First-principles data

With HSE06 hybrid DFT, we obtain for a neutral Ge-on-Ga antisite (site 2 of 3) in Ba4Ga3Ge in Pmm2 (32-atom cell, from the pure elements) (remark: doubtful: it includes the strain energy of another functional's geometry) a defect formation energy of -0.5 eV.